Simulation summary

1. N on O's site near the interface of amorphous HfO2 on amorphous In2O3, 5.5 Å into the amorphous In2O3 from interface 1: HISS (remark: one site in one model; the glass itself may hold the carrier; includes a wider rearrangement of the stack; a lower state of another sort isn't counted; an unsure charge correction; the same calculation in HSE06 missed its lab check) defect level (+7/+5) above EV of a-In₂O₃ 1.97 eV, defect level (+5/+4) above EV of a-In₂O₃ 2.96 eV